First-principles data

r2SCAN gives a N_O-v_O pair in IGZO in P2/m (ordered-cation model, one O site coordinated by 2 Ga and 2 Zn at 2.03 Å on average, another O site by 3 In and 1 Zn at 2.12 Å on average, total magnetization 0 μB (q = +3) and 1 μB (q = +2)) (remark: one charge is never the lowest (negative U); a lower electronic state was found; the pair isn't bound at some charges; an unsure charge correction; one charge would lose its carrier to a band; such values missed their lab check) a relaxation energy in charge state +3, from the equilibrium geometry of charge state +2 of 0.94 eV.
r2SCAN predicts that the Mo_Hf defect in m-hafnia (total magnetic moment 2 μB for q = 0 and 3 μB for q = -1) (remark: such values missed their lab check) has a relaxation energy in charge state 0, from the equilibrium geometry of charge state -1 of 1.24 eV, a Huang–Rhys factor in charge state 0, starting from the geometry of charge state -1 of 30, an effective phonon frequency ħΩ for charge state 0 in the 0/-1 configuration coordinate diagram of 36 meV, a relaxation energy in charge state -1, from the equilibrium geometry of charge state 0 of 1.28 eV, a Huang–Rhys factor in charge state -1, starting from the geometry of charge state 0 of 38 and an effective phonon frequency ħΩ for charge state -1 in the 0/-1 configuration coordinate diagram of 29 meV.
HISS predicts that the Ir_i defect in beta-silicon nitride (total magnetic moment 0 μB for q = -1 and 1 μB for q = -2) (remark: one charge is never the lowest (negative U); such values missed their lab check) has a relaxation energy in charge state -1, from the equilibrium geometry of charge state -2 of 1.63 eV, a Huang–Rhys factor in charge state -1, starting from the geometry of charge state -2 of 78, an effective phonon frequency ħΩ for charge state -1 in the -1/-2 configuration coordinate diagram of 19 meV, an effective phonon frequency ħΩ for charge state -2 in the -1/-2 configuration coordinate diagram of 19 meV and a PL band width W(0 K) for hole capture by the -2 state of 0.44 eV.
DD-r²SCAN predicts that the H_i defect in HZO in Pc (total magnetic moment 0 μB for q = +1 and 1 μB for q = 0) (remark: one charge is never the lowest (negative U); such values missed their lab check) has a relaxation energy in charge state +1, from the equilibrium geometry of charge state 0 of 1.29 eV, a Huang–Rhys factor in charge state +1, starting from the geometry of charge state 0 of 25, an effective phonon frequency ħΩ for charge state +1 in the +1/0 configuration coordinate diagram of 47 meV and an effective phonon frequency ħΩ for charge state 0 in the +1/0 configuration coordinate diagram of 45 meV.
HSE06 gives the Au_Si defect in 4H-silicon carbide (h configuration on the Si sublattice, M(q = +1) = 2 μ_B, M(q = 0) = 3 μ_B) (remark: such values missed their lab check) a relaxation energy in charge state +1, from the equilibrium geometry of charge state 0 of 0.22 eV, a Huang–Rhys factor in charge state +1, starting from the geometry of charge state 0 of 3.3, an effective phonon frequency ħΩ for charge state +1 in the +1/0 configuration coordinate diagram of 53 meV, a relaxation energy in charge state 0, from the equilibrium geometry of charge state +1 of 0.24 eV, a Huang–Rhys factor in charge state 0, starting from the geometry of charge state +1 of 3.4 and an effective phonon frequency ħΩ for charge state 0 in the +1/0 configuration coordinate diagram of 57 meV.
r2SCAN predicts that a vacancy of Ga in β-Ga2O3 in C2/m (on the Ga site with 4 O neighbours at a mean 1.84 Å, net spin 3 μB at charge +2 and 2 μB at charge +1) (remark: the same atoms are lower as another defect; the spin is unsure; one charge would lose its carrier to a band; such values missed their lab check) has a relaxation energy in charge state +1, from the equilibrium geometry of charge state +2 of 1.55 eV.
DD-r²SCAN gives interstitial H in hexagonal La2O3 in P-3m1 (net spin 1 μB at charge 0 and 0 μB at charge -1, in a metastable form at charge 0) (remark: one charge is never the lowest (negative U); such values missed their lab check) a relaxation energy in charge state 0, from the equilibrium geometry of charge state -1 of 1.22 eV, a Huang–Rhys factor in charge state 0, starting from the geometry of charge state -1 of 39, an effective phonon frequency ħΩ for charge state 0 in the 0/-1 configuration coordinate diagram of 26 meV, a relaxation energy in charge state -1, from the equilibrium geometry of charge state 0 of 1.33 eV, a Huang–Rhys factor in charge state -1, starting from the geometry of charge state 0 of 42 and an effective phonon frequency ħΩ for charge state -1 in the 0/-1 configuration coordinate diagram of 28 meV.
DD-r²SCAN predicts that a v_O-H_i pair in cubic indium(III) oxide (N↑ − N↓ equivalent to 1 μB at q = +2 and 0 μB at q = +1, higher-lying local minimum at q = +1) (remark: one charge is never the lowest (negative U); the pair isn't bound at some charges; from an extrapolated curve; such values missed their lab check) has a relaxation energy in charge state +1, from the equilibrium geometry of charge state +2 of 0.43 eV and a Huang–Rhys factor in charge state +1, starting from the geometry of charge state +2 of 16.
HSE06 gives the Pd_Si defect in quartz (silicon dioxide) in P3_221 (N↑ − N↓ equivalent to 1 μB at q = -1 and 0 μB at q = -2, higher-lying local minimum at q = -2) (remark: a lower electronic state was found; a lower state was found; such values missed their lab check) a relaxation energy in charge state -1, from the equilibrium geometry of charge state -2 of 1.26 eV and a relaxation energy in charge state -2, from the equilibrium geometry of charge state -1 of 1.31 eV.
HISS predicts that an Ag_Si-H_i pair in silicon-I (total magnetic moment 1 μB for q = -1 and 0 μB for q = -2) (remark: this level is far from its measurements; such values missed their lab check) has a relaxation energy in charge state -1, from the equilibrium geometry of charge state -2 of 0.13 eV, a Huang–Rhys factor in charge state -1, starting from the geometry of charge state -2 of 6.8, an effective phonon frequency ħΩ for charge state -1 in the -1/-2 configuration coordinate diagram of 19 meV, a relaxation energy in charge state -2, from the equilibrium geometry of charge state -1 of 0.12 eV, a Huang–Rhys factor in charge state -2, starting from the geometry of charge state -1 of 6.6 and an effective phonon frequency ħΩ for charge state -2 in the -1/-2 configuration coordinate diagram of 19 meV.
HSE06 predicts that the Pt_Si defect in zinc-blende SiGe in F-43m (alloy with ordered site occupancy, spin-only moment 1 μ_B at charge state -1, 0 μ_B at charge state -2) (remark: the same atoms are lower as another defect; the spin is unsure; such values missed their lab check) has a relaxation energy in charge state -1, from the equilibrium geometry of charge state -2 of 0.17 eV, a Huang–Rhys factor in charge state -1, starting from the geometry of charge state -2 of 15, an effective phonon frequency ħΩ for charge state -1 in the -1/-2 configuration coordinate diagram of 11 meV, a relaxation energy in charge state -2, from the equilibrium geometry of charge state -1 of 0.12 eV, a Huang–Rhys factor in charge state -2, starting from the geometry of charge state -1 of 13 and an effective phonon frequency ħΩ for charge state -2 in the -1/-2 configuration coordinate diagram of 9 meV.
HISS gives a Sn_Ga-v_Ga pair in wurtzite gallium(III) nitride (total magnetic moment 2 μB for q = 0 and 1 μB for q = -1) (remark: such values missed their lab check) a relaxation energy in charge state 0, from the equilibrium geometry of charge state -1 of 0.71 eV, a Huang–Rhys factor in charge state 0, starting from the geometry of charge state -1 of 16, an effective phonon frequency ħΩ for charge state 0 in the 0/-1 configuration coordinate diagram of 39 meV, a relaxation energy in charge state -1, from the equilibrium geometry of charge state 0 of 0.74 eV, a Huang–Rhys factor in charge state -1, starting from the geometry of charge state 0 of 16 and an effective phonon frequency ħΩ for charge state -1 in the 0/-1 configuration coordinate diagram of 41 meV.
DD-r²SCAN predicts that the Hf_C defect in cubic diamond (carbon) (total magnetic moment 1 μB for q = +1 and 0 μB for q = 0) (remark: such values missed their lab check) has a relaxation energy in charge state +1, from the equilibrium geometry of charge state 0 of 0.28 eV, a Huang–Rhys factor in charge state +1, starting from the geometry of charge state 0 of 7.6, an effective phonon frequency ħΩ for charge state +1 in the +1/0 configuration coordinate diagram of 37 meV, a relaxation energy in charge state 0, from the equilibrium geometry of charge state +1 of 0.29 eV, a Huang–Rhys factor in charge state 0, starting from the geometry of charge state +1 of 7.3 and an effective phonon frequency ħΩ for charge state 0 in the +1/0 configuration coordinate diagram of 40 meV.
HISS predicts that the Ga_P defect in zinc-blende indium(III) phosphide in F-43m (N↑ − N↓ equivalent to 0 μB at q = +4 and 1 μB at q = +3, higher-lying local minimum at q = +3) (remark: it has rearranged away from the named sites; one charge is never the lowest (negative U); such values missed their lab check) has a relaxation energy in charge state +4, from the equilibrium geometry of charge state +3 of 0.41 eV, a Huang–Rhys factor in charge state +4, starting from the geometry of charge state +3 of 34, an effective phonon frequency ħΩ for charge state +4 in the +4/+3 configuration coordinate diagram of 12 meV, a relaxation energy in charge state +3, from the equilibrium geometry of charge state +4 of 0.21 eV, a Huang–Rhys factor in charge state +3, starting from the geometry of charge state +4 of 17 and an effective phonon frequency ħΩ for charge state +3 in the +4/+3 configuration coordinate diagram of 11 meV.
r2SCAN predicts that the H_i defect in wurtzite aluminum nitride in P6_3mc (N↑ − N↓ equivalent to 0 μB at q = +1 and 1 μB at q = 0, higher-lying local minimum at q = +1) (remark: one charge is never the lowest (negative U); from an extrapolated curve; such values missed their lab check) has a relaxation energy in charge state 0, from the equilibrium geometry of charge state +1 of 2.66 eV.
r2SCAN predicts that the P_Ga defect in zinc-blende gallium(III) arsenide (total magnetic moment 0 μB for q = +2 and 1 μB for q = +1) (remark: such values missed their lab check) has a relaxation energy in charge state +2, from the equilibrium geometry of charge state +1 of 0.18 eV, a Huang–Rhys factor in charge state +2, starting from the geometry of charge state +1 of 9.5, an effective phonon frequency ħΩ for charge state +2 in the +2/+1 configuration coordinate diagram of 18 meV, a relaxation energy in charge state +1, from the equilibrium geometry of charge state +2 of 0.18 eV, a Huang–Rhys factor in charge state +1, starting from the geometry of charge state +2 of 9.6 and an effective phonon frequency ħΩ for charge state +1 in the +2/+1 configuration coordinate diagram of 18 meV.